scission of surface-bound CH2OH into surface-bound CH2 and OH on the Al/Sc termination of Al3Sc(111)
functional: rev-vdW-DF2
transition-state C–O bond length for the bond being broken: 1.90 Å
abs(ν_imag) at the TS, rigid slab: 429 cm^-1
net Bader charge of the adsorbate at the transition state: -1.27 e
change in forward activation energy on including zero-point energy: -0.09 eV

the Al vacancy on Al/Au-terminated P21/m AuAl(10-1), ideal cut, lowest-energy termination, cell with β = 92°
functional: r2SCAN meta-GGA
remark: not checked against measurements; a lower path may exist; a lower form of the defect may exist; may depend on the cell's size; this ideal face wouldn't be stable in equilibrium
hop-rate prefactor along [010] (Vineyard, harmonic approximation): 2.0 THz
magnitude of the imaginary mode frequency at the saddle point for the hop along [010]: 1.1 THz

pair of neutral Na and In atoms in vacuum, energies in the center-of-mass system, collision at zero impact parameter, lowest state found
functional: scalar-relativistic r2SCAN
remark: not checked against measurements
distance of closest approach r_0 at E = 1 eV: 2.159 Å
distance of closest approach r_0 at E = 3 eV: 1.904 Å
distance of closest approach r_0 at E = 10 eV: 1.553 Å
distance of closest approach r_0 at E = 30 eV: 1.266 Å
distance of closest approach r_0 at E = 100 eV: 0.993 Å
distance of closest approach r_0 at E = 300 eV: 0.742 Å

β-Si3N4 in P63/m, C on Si's site next to C on Si's site, charge +1, spin 1/2, about Cs symmetry, nucleus: N with 1 C at 1.53 Å and 2 Si at 1.76 to 1.77 Å, 2.41 Å from the atom with the most spin, mean of 2 alike
functional: PBEsol on HSE06 geometries
¹⁴N isotropic hyperfine coupling constant: 8.99 MHz
¹⁴N dipolar HFCC A_dip (A∥ = A_iso + 2A_dip): 2.55 MHz
spin density integrated over the atom's Voronoi cell: 0.044 electrons

loss of one H atom from adsorbed CH2CHO to the Cu(111) surface, leaving CH2CO* and H*
functional: optB88-vdW//rev-vdW-DF2
remark: the same calculation in rev-vdW-DF2 missed its lab check
forward barrier E_a,fwd, referenced to the adsorbed reactant: 1.12 eV

O-deficient, Ga-doped monoclinic Hf0.5Zr0.5O2 (P21/c), 6.25% of cation sites holding Ga and 1.56% of O sites empty for charge neutrality, lattice-matched to the polar phase's (111) plane under -1% biaxial strain, own minimum-energy orientation, cation disorder from a single Hf15Zr15Ga2O63 SQS
functional: r2SCAN+rVV10
remark: the monoclinic phase is strongly distorted
effective coordination number of O: 3.1
mean bond length around O: 2.106 Å

Si(100)-(2×1):F with one F on each dimer atom, etch step (*Si)2SiF2 + F2(g) → (*Si)SiF3 + *SiF (F2 breaking the Si-Si back bond; once the site has reacted with 1 F2), 1.18 nm² surface cell
functional: r2SCAN+rVV10
zero-point energy correction to the reaction energy, from separated reactants to product: 0.08 eV

gaseous GeMe3(NH2), name: aminotrimethylgermane
functional: ωB97X-D3(BJ)
zero-point energy: 3.695 eV